First-principles data

Formula  Symmetry  Method  E_f [eV/atom]
intermetallic Mg2YLu3  C2  PET-MAD-S 1.6 (machine-learned potential)  0.05
HfTa2Ge6 (hafnium tantalum germanide)  C222  DFT (r2SCAN)  -0.29
K6Cl5Br  C2/m  PET-OMat-S (machine-learned potential)  -2.06
K2LiP (potassium lithium phosphide)  Cmcm  DFT (PBE)  -0.40